Simulation summary

When Si-substituted Pbcn HfO<sub>2</sub> (6.25% of cation sites) containing uncompensated O-site vacancies on 1.56% of O sites (fully relaxed Hf<sub>30</sub>Si<sub>2</sub>O<sub>63</sub> supercell, one special quasi-random structure) is calculated with HSE06 on r2SCAN+rVV10 geometries (remark: not checked against measurements), the theoretical band gap (counting any defect levels) is 2.7 eV.
We ran DD-PBE0 on r2SCAN geometries on an extra Cu atom in amorphous La2O3 (charge +1, Fermi level at mid-gap, mean over cells' lowest sites) (remark: not checked against measurements; a learned potential made the glass; the glass settled further in some cells) and found that its solution energy (against a free Cu atom) is -3.22 eV.
We ran transition-state theory on r2SCAN+rVV10 on the reaction Si-O + H2O → Si-OH + H-O of one molecule with one Si-O bond in a-Al<sub>2</sub>SiO<sub>5</sub> (at one 1.57 Å bond of the attacked SiO4 unit, selected for low transition-state energy, the leaving O bridging 1 Si and 1 Al at an angle of 147°) (remark: not checked against measurements; a learned potential made the glass; other bonds change too; the search is unsure in glasses with a metal; the attacked bond doesn't fully break; no tunnelling or back reaction) and found that its log10 of the rate per bond in s⁻¹ (in equilibrium with the gas at 1 bar, 400 °C) is 6.8 and its log10 of the rate per bond in s⁻¹ (in equilibrium with the gas at 1 bar, 900 °C) is 6.1.
When an O atom (neighbours In at 2.03 Å (which has 6 O), In at 2.06 Å (5 O), In at 2.11 Å (6 O)) in amorphous In<sub>2</sub>O<sub>3</sub> (pristine structure from quench run 3, 1 eV line broadening, absolute energy scale set by the measured peak of ZnO) is calculated with LAK with a full core hole on r2SCAN geometries (remark: not checked against measurements; a learned potential made the glass), the peak cross-section of the O K-edge absorption (1st of 3 peaks) is 0.77 Mb, the peak cross-section of the O K-edge absorption (2nd of 3 peaks) is 0.73 Mb and the peak cross-section of the O K-edge absorption (3rd of 3 peaks) is 0.56 Mb.
When an O atom (neighbours In at 2.19 Å (which has 4 O), In at 2.21 Å (5 O), In at 2.26 Å (6 O), In at 2.35 Å (4 O); 2.92 Å from the defect) at an O vacancy (charge +1; the missing O was bonded to 1 In, 1 Ga and 1 Zn; nearest metals In at 1.5 Å, Zn at 2.1 Å, Zn at 2.8 Å, Ga at 3.2 Å and Ga at 3.4 Å) in amorphous 4:2:3 indium-gallium-zinc oxide is calculated with HSE06 on r2SCAN geometries (remark: a learned potential made the glass; this form is never the stable one in HSE06), the net s spin on the atom (in its PAW sphere) is 0.009 electrons and the net p spin on the atom (in its PAW sphere) is 0.053 electrons.
When butylphosphonic acid adsorbed on amorphous SiO<sub>2</sub> surface with an OH density of 4.1 nm⁻² (cell footprint 1.45 nm²) is calculated with transition-state theory on optB88-vdW//r2SCAN+rVV10 (remark: not checked against measurements; one patch of a glass that a learned potential made; the slab has a lower form), the Arrhenius activation energy of molecular desorption (250 °C) is 1.65 eV, the log10 of the rate constant of molecular desorption in s⁻¹ (150 °C) is 1.0, the log10 of the rate constant of molecular desorption in s⁻¹ (250 °C) is 4.8, the log10 of the rate constant of molecular desorption in s⁻¹ (350 °C) is 7.3 and the log10 of the rate constant of molecular desorption in s⁻¹ (450 °C) is 9.1.
When a C atom (in C2H5; bonded to 2 H and C, and to 2 Ru of the surface) of reacted ZnEt2 (split into C2H5Zn (on Ru) and C2H5 (on Ru)) on clean (110) surface of RuAl (at a coverage of 1.00/nm²) is calculated with PBEsol ΔSCF on r2SCAN+rVV10 geometries (remark: its lab check passed, but had no case like this; other products may be lower), the core-level C 1s binding energy (from the Fermi level, calibrated to one measured line) is 284.80 eV.
We ran transition-state theory on ωB97M-V//r2SCAN+rVV10 on the reaction C4H4N* + H2 → pyrrole + H* at a full inhibitor layer of pyrrole (bound by pyrrole + OH* → C4H4N* + H2O; 2.7 per nm²) on amorphous Al<sub>2</sub>O<sub>3</sub> surface with an OH density of 7.2 nm⁻² (A = 1.11 nm², P = 10 Pa) (remark: r2SCAN+rVV10 missed its lab check on layers' densities and losses; a higher saddle may lie on the way; one patch of a glass that a learned potential made; the slab has a lower form) and found that its log10 of the net rate per site in s⁻¹, ignoring competing reactions (150 °C) is -18.5, its log10 of the net rate per site in s⁻¹, ignoring competing reactions (250 °C) is -14.5, its log10 of the net rate per site in s⁻¹, ignoring competing reactions (350 °C) is -11.8 and its log10 of the net rate per site in s⁻¹, ignoring competing reactions (450 °C) is -9.9.